We ran DFT-r2SCAN on the (110) surface of Ru3Ir2NiAl2 (P4/mmm) (9.6 Å film) and found that its work function is 5.0 eV.

When the (110) face of Ti$_4$Nb$_4$Rh (I4/mmm) (13.6-Å-thick slab) is calculated with HISS, the work function is 5.0 eV.

When the (100) face of Li$_2$HgHF$_6$ (C2/m) (8.4-Å-thick slab) is calculated with DFT-PBEsol, the work function is 7.7 eV.

When the (10$\bar{1}$0) face of scandium monosulphide (ScS) (P6$_3$/mmc) (9.2-Å-thick slab) is calculated with DFT-HSE06, the work function is 3.5 eV.

When a slab model of the (001) surface of NiFe$_2$Se$_4$ (around 10 angstroms thick, outermost selenium swapped out for sulfur) is calculated with DFT-PBEsol, the work function is 5.1 eV.

We ran DFT-HSE06 on the (001) surface of Au2Al (Pnma) (8.9 Å film) (remark: doubtful) and found that its work function is 4.7 eV.

When the (100) face of Ti$_2$PdZn (I4/mmm) (7.7-Å-thick slab) is calculated with mBEEF, the work function is 4.0 eV.

We ran DFT-PBEsol on the (11$\bar{2}$0) face of SrNiCu$_2$ (R3m) (10.3-Å-thick slab) and found that its work function is 3.4 eV.

When a slab model of the (110) surface of Fe$_2$CuAl$_3$ (thickness ≈ 8 Å) is calculated with HSE12s (remark: doubtful), the work function is 4.5 eV.

We ran DFT-PBEsol on the (110) face of TiTa$_2$Ru$_4$Al (P4/mmm) (8.7-Å-thick slab) and found that its work function is 4.6 eV.

We ran AM05 on a slab model of the (010) surface of Sr$_3$Al$_2$Ge$_2$ (around 7 angstroms thick, outermost aluminum swapped out for tin) and found that its work function is 2.3 eV.

When the (100) face of lead diselenide (PbSe$_2$) (I4/mcm) (9.6-Å-thick slab) is calculated with r2SCAN+rVV10, the work function is 4.7 eV.

We ran r2SCAN+rVV10 on the (110) face of MnNiN$_2$ (I$\bar{4}$2d) (6.0-Å-thick slab) and found that its work function is 5.1 eV.

We ran BEEF-vdW on the (11$\bar{2}$0) face of SrCaAu$_2$Zn$_2$ (P$\bar{3}$m1) (11.3-Å-thick slab) and found that its work function is 3.5 eV.

We ran DFT (LDA) on the (100) face of ZrGaSe (P4/nmm) (3.7-Å-thick slab) and found that its work function is 4.8 eV.

We ran DFT-PBEsol on the (110) surface of ZrTa2NbN4 (P4mm) (8.8 Å film) and found that its work function is 2.9 eV.

We ran DFT-r2SCAN on the (11$\bar{2}$0) face of CaCu$_3$ (R$\bar{3}$m) (4.1-Å-thick slab) and found that its work function is 4.0 eV.

When the (110) face of SrCaAuAl (Amm2) (6.2-Å-thick slab) is calculated with DFT-r2SCAN, the work function is 3.1 eV.

We ran r2SCAN+SOC on the (001) face of ZrAg$_4$ (Immm) (21.8-Å-thick slab) and found that its work function is 3.4 eV.

When the (010) face of MgPd$_2$ (Pnma) (8.2-Å-thick slab) is calculated with DFT-r2SCAN, the work function is 4.2 eV.

When the (110) face of Zr$_2$NbAg (P4/mmm) (9.6-Å-thick slab) is calculated with DFT (LDA), the work function is 3.7 eV.

We ran DFT-PBEsol on a slab model of the (100) surface of Lu$_2$Ni$_2$In (around 7 angstroms thick, outermost lutetium swapped out for yttrium) and found that its work function is 3.1 eV.

When the (10$\bar{1}$0) face of Co$_2$PtTe$_6$ (P$\bar{3}$1m) (11.6-Å-thick slab) is calculated with HISS, the work function is 5.1 eV.

We ran r2SCAN+SOC on the (100) face of Mg$_2$LaZn$_2$ (I4/mmm) (6.5-Å-thick slab) and found that its work function is 3.3 eV.

We ran DFT-PBEsol on a slab model of the (100) surface of Sc$_2$Pt$_2$Ga (thickness ≈ 8 Å, indices referred to the ordered cell) and found that its work function is 4.2 eV.

When the (10$\bar{1}$0) face of Ca$_2$Pd$_6$As$_3$ (P$\bar{6}$2m) (12.6-Å-thick slab) is calculated with HSEsol, the work function is 4.0 eV.

When a slab model of the (110) surface of V$_4$WRu (around 8 angstroms thick, outermost ruthenium swapped out for iron) is calculated with DFT-r2SCAN, the work function is 4.7 eV.

We ran MS1 on a (100) film of HfTi2Al2 (about 7 Å thick (on the ordered crystal's own axes), with Mg for the outermost Al) (remark: doubtful) and found that its work function is 3.7 eV.

We ran DFT-r2SCAN on a slab model of the (001) surface of La$_5$RuTe$_4$ (film thickness ~10 Å, plane indexed on the ordered lattice, Ti replacing the outermost Ru atoms) (remark: doubtful) and found that its work function is 2.9 eV.

When the (010) face of Fe$_2$Co$_2$Al$_7$ (C2/m) (11.1-Å-thick slab) is calculated with DFT-r2SCAN (remark: doubtful), the work function is 4.0 eV.

When the (110) surface of MnFe3PtPd (Pmm2) (8.5 Å film) is calculated with r2SCAN+rVV10, the work function is 4.8 eV.

We ran PBEsol+SOC on a slab model of the (010) surface of ScZrZn$_3$ (thickness ≈ 13 Å, indices referred to the ordered cell) and found that its work function is 3.1 eV.